First-principles data

According to vdW-DF-cx, hexagonal molybdenum indium oxide (Mo3InO9) (No. 183) (+2.4% uniaxial deformation along [0001]) has a density of states within about 0.4 eV of the Fermi level of 0.324 states/eV per atom, a spin polarisation near the Fermi level of 9.65 % and a largest spin moment on one atom of 0.138 μB.